Computed values

Q: What does r²SCAN give for ZnSc2Se4 (Fd-3m)?
A: The magnetic moment is 0.00 μB per atom.

Task: estimate the r2SCAN+rVV10 result for Al2SnS4 (Cccm).
Answer: magnetic moment 0.00 μB per atom